hydrogen interstitial close to the amorphous Y₂O₃/amorphous SiO₂ interface, 5.6 Å inward from interface 2 in amorphous Y₂O₃, bonded to 1 O + 1 Y at q = +1 and to 4 Y at q = -2
functional: HSE06
remark: one site in one model; the H stays a proton, with its electrons on the stack's own atoms; this method missed its lab check
isotropic Y-89 hyperfine coupling of the atom with the most spin (charge state 0): -57.5 MHz